| crystal | symmetry | case | theory | result |
|---|---|---|---|---|
| BaMg2PtAg | I4mm | (001) surface, ending in Ba over Pt and, on the other side, ending in Ag over 2 Mg | r2SCAN | γ<sub>avg</sub> 0.76 J/m²; isotropic part of the mean tensile surface stress 0.7 N/m |
| monoclinic Ac<sub>3</sub>Si<sub>2</sub>S<sub>8</sub>I | C2/c, #15 | point defect I<sub>S</sub>, site 8f at 0.07 0.15 0.54, in the growth that favours it most | r2SCAN+rVV10 with HSE06 band edges | defect formation energy E^f for a mid-gap Fermi level 1.00 eV |